gaseous CFCl, name: chlorofluoromethylene by binary-encounter-Bethe (BEB) theory on G0W0 levels//ωB97X-D3(BJ) (remark: not checked against measurements) -> electron energy at which the ionization cross section peaks 85 eV